LAK on r2SCAN geometries predicts that an O atom (bonded to 3 Ga; 3.51 Å from the defect) at an O vacancy holding one H (charge +1; as H on metal; the missing O was bonded to 1 In and 2 Ga; nearest metals Ga at 1.7 Å, In at 2.2 Å, Ga at 2.4 Å, In at 3.2 Å and Ga at 3.6 Å) in amorphous In-Ga oxide (In:Ga = 1:2) (remark: such values missed their lab check; a learned potential made the glass) has a quadrupole coupling C_Q of ¹⁷O of 5.36 MHz.

r²SCAN gives an O atom (bonded to 3 Ga at 1.84 to 1.88 Å) in amorphous Ga₂O₃ (defect-free, quenched sample 7) (remark: such values missed their lab check; a learned potential made the glass) a quadrupole coupling C_Q of ¹⁷O of 5.71 MHz and a field-gradient asymmetry η of 0.15.

r²SCAN gives an O atom (bonded to 2 In, 1 Ga and 1 Zn; 3.47 Å from the defect) at an O vacancy (charge 0; the missing O was bonded to 2 In, 1 Ga and 1 Zn; nearest metals Zn at 1.7 Å, Ga at 1.7 Å, In at 2.4 Å, In at 2.4 Å and Ga at 3.3 Å) in amorphous In-Ga-Zn oxide (In:Ga:Zn = 4:1:1) (remark: such values missed their lab check; a learned potential made the glass) a quadrupole coupling C_Q of ¹⁷O of -2.70 MHz and a field-gradient asymmetry η of 0.55.

r²SCAN gives an O atom (neighbours Ga at 1.86 Å (which has 5 O), Ga at 1.92 Å (3 O), In at 2.21 Å (6 O); 2.36 Å from the defect) at an O vacancy with one H 2.9 Å away (charge -1; as H on metal; the missing O was bonded to 1 In and 2 Ga; the metals nearest to the vacant site are Ga at 1.4 Å, Ga at 1.6 Å, In at 2.2 Å, Ga at 2.8 Å and Ga at 3.5 Å) in a-In–Ga–Zn–O with cation ratio In:Ga:Zn = 2:3:1 (remark: such values missed their lab check; a learned potential made the glass; metals trap two of the electrons, and in HSE06 such forms are almost never as stable as charge +1) a quadrupole coupling C_Q of ¹⁷O of 6.98 MHz and a field-gradient asymmetry η of 0.32.

r²SCAN gives an O atom (bonded to 3 In and 1 Zn at 2.15 to 2.39 Å) in a-InZnO (In:Zn = 2:1) (defect-free, quenched sample 5) (remark: such values missed their lab check; a learned potential made the glass; the sign means little, as η is near 1) a quadrupole coupling C_Q of ¹⁷O of 2.71 MHz and a field-gradient asymmetry η of 0.94.

r²SCAN predicts that an O atom (bonded to 2 Ga and 1 Zn at 1.83 to 1.95 Å) in amorphous In-Ga-Zn oxide (In:Ga:Zn = 1:4:1) (defect-free, quenched sample 6) (remark: such values missed their lab check; a learned potential made the glass) has a quadrupole coupling C_Q of ¹⁷O of 5.16 MHz and a field-gradient asymmetry η of 0.30.

HSE06 on r2SCAN geometries predicts that an O atom (bonded to 3 Ga; 2.20 Å from the defect) at an O vacancy (charge +2; the missing O was bonded to 2 Ga and 1 Zn; nearest metals Ga at 1.6 Å, Ga at 2.4 Å, Zn at 2.8 Å, Ga at 3.4 Å and Ga at 3.6 Å) in a-GaZnO (Ga:Zn = 5:1) (remark: such values missed their lab check; a learned potential made the glass) has a quadrupole coupling C_Q of ¹⁷O of 4.92 MHz.

LAK on r2SCAN geometries predicts that an O atom (bonded to 2 Ga and 1 Zn; 3.05 Å from the defect) at an O vacancy (charge +2; the missing O was bonded to 1 Ga and 2 Zn; nearest metals Ga at 2.3 Å, Zn at 2.4 Å, Zn at 2.9 Å, Ga at 2.9 Å and Ga at 3.1 Å) in amorphous Ga-Zn oxide (Ga:Zn = 1:1) (remark: such values missed their lab check; a learned potential made the glass) has a quadrupole coupling C_Q of ¹⁷O of 3.86 MHz.